DFT results

Compound  Case  Theory  Remark  Result
isolated neutral Al–Ar atom pair  lowest electronic state found, positive if the Ar end is positive  scalar-relativistic r2SCAN  -  dipole moment μ at an interatomic distance of 0.125 Å -1.66 D; dipole moment μ at an interatomic distance of 0.15 Å -2.31 D; dipole moment μ at an interatomic distance of 0.2 Å -1.47 D; dipole moment μ at an interatomic distance of 0.25 Å 2.51 D; dipole moment μ at an interatomic distance of 0.3 Å 0.99 D; dipole moment μ at an interatomic distance of 0.35 Å -1.22 D
isolated neutral F–Tc atom pair  lowest electronic state found, positive if the Tc end is positive  scalar-relativistic r2SCAN  -  dipole moment μ at an interatomic distance of 0.2 Å -0.23 D; dipole moment μ at an interatomic distance of 0.25 Å 0.10 D; dipole moment μ at an interatomic distance of 0.3 Å 0.10 D; dipole moment μ at an interatomic distance of 0.35 Å -0.09 D; dipole moment μ at an interatomic distance of 0.4 Å -0.37 D; dipole moment μ at an interatomic distance of 0.45 Å -1.04 D
gaseous PtO(OH)  name: hydroxooxoplatinum  ωB97M-V without VV10//ωB97X-D3(BJ)  -  dipole moment 2.09 D
an isolated pair of neutral Ca and Kr atoms  lowest electronic state found, positive if the Kr end is positive  scalar-relativistic r2SCAN  -  dipole moment μ at an interatomic distance of 1.2 Å 0.61 D; dipole moment μ at an interatomic distance of 1.3 Å -0.55 D; dipole moment μ at an interatomic distance of 1.4 Å -0.71 D; dipole moment μ at an interatomic distance of 1.5 Å -0.49 D; dipole moment μ at an interatomic distance of 1.6 Å -0.08 D; dipole moment μ at an interatomic distance of 1.8 Å 1.00 D
gaseous B(NMe2)  name: (dimethylamido)boron  ωB97M-V without VV10//ωB97X-D3(BJ)  -  dipole moment 4.07 D
gaseous [BMe2(SH)]2  -  PBE0-D3(BJ)  -  dipole moment 1.45 D; HOMO level -7.71 eV; calculated E_gap (HOMO-LUMO) 7.23 eV; zero point energy 468.5 kJ mol⁻¹; standard molar entropy S°_m(298 K) 430 J/(mol K); harmonic IR peak position of the most intense band 1013 1/cm
gaseous ZrI2  name: zirconium diiodide  ωB97M-V without VV10//ωB97X-D3(BJ)  -  dipole moment 1.31 D
gaseous In(CH2tBu)Cl2  name: dichloro(neopentyl)indium  ωB97M-V without VV10//ωB97X-D3(BJ)  -  dipole moment 4.40 D
gaseous Ti(SH)4  name: tetrakis(sulfanyl)titanium  ωB97M-V without VV10//ωB97X-D3(BJ)  -  dipole moment 0.04 D
isolated neutral Te–Ir atom pair  lowest electronic state found, positive if the Ir end is positive  scalar-relativistic r2SCAN  -  dipole moment μ at an interatomic distance of 0.9 Å -3.41 D; dipole moment μ at an interatomic distance of 1 Å -2.44 D; dipole moment μ at an interatomic distance of 1.1 Å -1.39 D; dipole moment μ at an interatomic distance of 1.2 Å -0.70 D; dipole moment μ at an interatomic distance of 1.3 Å -1.38 D; dipole moment μ at an interatomic distance of 1.4 Å -0.76 D
gaseous HfCl3(hmds)  hmds: bis(trimethylsilyl)amido  PBE0-D3(BJ)  -  dipole moment 3.61 D; HOMO level -7.66 eV; calculated E_gap (HOMO-LUMO) 6.26 eV; zero point energy 611.3 kJ mol⁻¹; standard molar entropy S°_m(298 K) 663 J/(mol K); harmonic IR peak position of the most intense band 901 1/cm
gaseous cyclo[CH2SiH2CH2SiH2]  -  ωB97X-D3(BJ)  -  dipole moment 0.40 D
gaseous GaF(OH)2  -  PBE0-D3(BJ)  -  dipole moment 0.62 D; HOMO level -9.44 eV; calculated E_gap (HOMO-LUMO) 7.84 eV; zero point energy 77.5 kJ mol⁻¹; standard molar entropy S°_m(298 K) 313 J/(mol K); harmonic IR peak position of the most intense band 360 1/cm
gaseous Si(OH)2(OMe)  name: dihydroxo(methoxo)silicon  ωB97M-V without VV10//ωB97X-D3(BJ)  -  dipole moment 1.14 D
gaseous NbO(NH2)3  name: triamidooxoniobium  ωB97M-V without VV10//ωB97X-D3(BJ)  a structure keeps a stray imaginary mode  dipole moment 3.43 D
isolated neutral B–Cd atom pair  lowest electronic state found, positive if the Cd end is positive  scalar-relativistic r2SCAN  -  dipole moment μ at an interatomic distance of 0.9 Å 0.36 D; dipole moment μ at an interatomic distance of 1 Å 0.60 D; dipole moment μ at an interatomic distance of 1.1 Å 0.84 D; dipole moment μ at an interatomic distance of 1.2 Å 1.09 D; dipole moment μ at an interatomic distance of 1.3 Å 1.35 D; dipole moment μ at an interatomic distance of 1.4 Å 1.62 D
gaseous AlF2Br  name: bromodifluoroaluminium  ωB97M-V without VV10//ωB97X-D3(BJ)  -  dipole moment 0.72 D
gaseous InPh3  -  PBE0-D3(BJ)  -  dipole moment 0.00 D; HOMO level -7.14 eV; calculated E_gap (HOMO-LUMO) 5.53 eV; zero point energy 711.4 kJ mol⁻¹; standard molar entropy S°_m(298 K) 553 J/(mol K); harmonic IR peak position of the most intense band 723 1/cm
gaseous MoO(CH3O)(OH)F2  -  ωB97X-D3(BJ)  -  dipole moment 3.56 D
gaseous SiH2(N(CH3)2)(OCH3)  -  ωB97X-D3(BJ)  -  dipole moment 1.98 D
isolated neutral Ca–Zr atom pair  lowest electronic state found, positive if the Zr end is positive  scalar-relativistic r2SCAN  -  dipole moment μ at an interatomic distance of 2 Å -2.99 D; dipole moment μ at an interatomic distance of 2.2 Å -1.71 D; dipole moment μ at an interatomic distance of 2.4 Å -0.20 D; dipole moment μ at an interatomic distance of 2.6 Å 0.58 D
gaseous MoH(cyclo[CH2CHCHCHCHCHCH])(cyclo[NSiH2NHSiH2])(CO)2  -  ωB97X-D3(BJ)  -  dipole moment 4.18 D
gaseous NbS  name: niobium monosulfide  ωB97M-V without VV10//ωB97X-D3(BJ)  -  dipole moment 5.32 D
gaseous Ti(C5H5)(C3H3N2)Cl2 (C3H3N2 has SMILES c1cn[n-]c1)  from the crystal with space group Pbca, 8 formula units per primitive cell  rev-vdW-DF2  -  dipole moment 4.88 D; average Ti–Cl bond length 2.263 Å; average Ti–N bond length 2.044 Å; average Ti–C bond length 2.372 Å
gaseous [ZnH(vinyl)]2  -  PBE0-D3(BJ)  -  dipole moment 1.64 D; HOMO level -7.54 eV; calculated E_gap (HOMO-LUMO) 5.84 eV; zero point energy 254.3 kJ mol⁻¹; standard molar entropy S°_m(298 K) 422 J/(mol K); harmonic IR peak position of the most intense band 1662 1/cm
gaseous Rh(O)H  name: hydridooxorhodium  ωB97M-V without VV10//ωB97X-D3(BJ)  -  dipole moment 3.49 D
gaseous Si(CH2SiMe3)(OMe)3  -  PBE0-D3(BJ)  -  dipole moment 1.10 D; HOMO level -7.81 eV; calculated E_gap (HOMO-LUMO) 7.55 eV; zero point energy 701.6 kJ mol⁻¹; standard molar entropy S°_m(298 K) 605 J/(mol K); harmonic IR peak position of the most intense band 1147 1/cm
gaseous WS  name: tungsten monosulfide  ωB97M-V without VV10//ωB97X-D3(BJ)  a ground state's spin is unsure  dipole moment 2.26 D
isolated neutral Te–Re atom pair  lowest electronic state found, positive if the Re end is positive  scalar-relativistic r2SCAN  -  dipole moment μ at an interatomic distance of 0.9 Å -3.10 D; dipole moment μ at an interatomic distance of 1 Å -2.35 D; dipole moment μ at an interatomic distance of 1.1 Å -1.63 D; dipole moment μ at an interatomic distance of 1.2 Å -1.19 D; dipole moment μ at an interatomic distance of 1.3 Å -1.95 D; dipole moment μ at an interatomic distance of 1.4 Å -1.35 D
gaseous ZnO  name: zinc monoxide  ωB97M-V without VV10//ωB97X-D3(BJ)  spin-contaminated  dipole moment 2.64 D
gaseous [In(OtBu)3]2  -  PBE0-D3(BJ)  -  dipole moment 1.32 D; HOMO level -7.10 eV; calculated E_gap (HOMO-LUMO) 5.94 eV; zero point energy 1980.1 kJ mol⁻¹; standard molar entropy S°_m(298 K) 1051 J/(mol K); harmonic IR peak position of the most intense band 1223 1/cm
gaseous Al(CH3)3  -  ωB97X-D3(BJ)  -  dipole moment 0.01 D